RuF3 adsorbed on Ru(0001)
functional: optB88-vdW//rev-vdW-DF2
remark: the same calculation in rev-vdW-DF2 missed its lab check on binding energies; some starts fell apart, so it may be short-lived
harmonic free energy of adsorption at 10 Pa (200 °C): -3.00 eV
harmonic free energy of adsorption at 10 Pa (300 °C): -2.70 eV
harmonic free energy of adsorption at 10 Pa (400 °C): -2.40 eV

N_O defect in amorphous InGaZnO4, site: O, original coordination: 3 In (2.05, 2.06, 2.12 Å), Fermi level: CBM, reference states: ½N2 and ½O2
functional: HSE06
remark: a learned potential made the glass; not checked against measurements, and a related check on crystals missed; a single hole may be bound too weakly; one site in one model
formation energy (charge 0): 4.63 eV

hydroxylated α-cristobalite SiO2(101) with 4.9 single silanols per nm², reaction O-SiH2(NEt2)* + N2O → O-SiH(NEt2)(OH)* + N2 (oxidant's insertion; following O-H* + SiH2(NEt2)2 → O-SiH2(NEt2)* + HNEt2; the grafted Si is bonded to one O of the surface), 1.63 nm² simulation cell
functional: RPBE//r2SCAN+rVV10
remark: not checked against measurements
activation barrier (from the adsorbed state): 1.99 eV
transition-state energy (relative to the separated reactants): 2.17 eV
reverse barrier (from the adsorbed products): 5.73 eV
overall barrier (largest rise from any state to a later one, desorption included): 2.17 eV

beta-silicon nitride [P6_3/m], As_N defect, charge +1, spin 1/2, on the N site with 3 Si at a mean 1.73 Å, about C3h symmetry, nucleus: Si with 4 N at 1.73 to 1.77 Å, 3.38 Å from the atom with the most spin, mean of 6 alike
functional: HSE06
remark: this charge is never the stable one; the isotropic part lacks core polarization
isotropic ²⁹Si hyperfine coupling a: 2.56 MHz
axial ²⁹Si hyperfine coupling b (A∥ = a + 2b): -0.47 MHz

tetragonal (P42/nmc) Hf0.5Zr0.5O2 with Al on 6.25% of the cation sites, compensating vacancies on 1.56% of the O sites and uncompensated vacancies on 1.56% of the O sites, stress-free, one quasi-random Hf15Zr15Al2O62 cell
functional: r2SCAN+rVV10
effective coordination number of Al: 4.0
mean bond length of Al: 1.822 Å
effective coordination number of Hf: 6.4
mean bond length of Hf: 2.123 Å
effective coordination number of Zr: 6.4
mean bond length of Zr: 2.148 Å

4H-SiC(0001) with each outermost Si atom capped by a single OH, reaction O-H* + MoO2Cl2 → O-MoOCl2(OH)*, in-plane cell area 0.98 nm², pressure of the gas 10 Pa
functional: transition-state theory on rev-vdW-DF2//r2SCAN+rVV10
remark: this method missed its lab check on sticking probabilities; a higher saddle may lie on the way; a lower path may exist; an unconfirmed saddle; on the hexagonally stacked one of this polytype's two terraces; the product can fall back, so it assumes a further step that takes 1 s; with estimated vibrations
log10 of the net rate per site in s⁻¹, ignoring competing reactions (150 °C): -16.0
log10 of the net rate per site in s⁻¹, ignoring competing reactions (250 °C): -14.6
log10 of the net rate per site in s⁻¹, ignoring competing reactions (350 °C): -14.7
log10 of the net rate per site in s⁻¹, ignoring competing reactions (450 °C): -14.8

RhH(PF3)4/RhAl(110) adsorption system (Al/Rh-terminated, 1.7 CH3CH(CH2)CH3/nm² preadsorbed), periodic surface cell of 1.77 square nanometres
functional: rev-vdW-DF2
remark: this method missed its lab check on clean surfaces
adsorption energy (negative if bound): -0.76 eV
change in adsorption energy from the clean surface (positive if weaker): -0.19 eV

(2×1)-reconstructed Si(100) surface with each dimer atom capped by a single Cl, etch step (*O)(*Si)(*SiCl)SiCl + HCl(g) → (*Si)(*SiCl)SiCl2···*OH (HCl adding across the Si-O back bond; O inserted in one of its back bonds), lateral cell size: 1.18 nm²
functional: HSE06-D3(BJ)//r2SCAN+rVV10
remark: not checked against measurements
adsorption energy before reaction (negative if bound): -0.17 eV
reaction energy (from the separated reactants to the product): 1.09 eV
reaction energy (from the separated reactants to the product, at the best site found): 0.92 eV